Crystal, Space group, System, Theory, Computed Eg [eV], expt.
HfTaCSi, R3m, -, revPBE, 0.00, -
Ti2InN MAX phase, -, P = 9 GPa, PW91, 0.00, "Ti2InN (Cr2AlC type, P63/mmc) at ambient pressure: band gap 0 eV (a metal, no gap)"
hexagonal MoRu, P-6m2, "ε_biax = +1.6% in the (0001) plane, all other strains zero", PBEsol, 0.00, "unstrained Mo0.5Ru0.5 (alloy): band gap 0 eV (a metal, no gap)"
orthorhombic CoNiRuSi6, Imm2, -, PBEsol, 0.00, -
trigonal Nb2W2S7Se, P3m1, uniaxial [1-100] strain of +1.5%, rev-vdW-DF2, 0.00, -
cubic KScTi2O6, Fm-3m, -, LDA (VWN), 1.14, -
B13C2, R-3m, -1.5% biaxial strain in the (10-10) plane, r2SCAN+rVV10, 0.00, -
tetragonal CuIn3As2Se2, P-4m2, -, HSE06, 0.49, -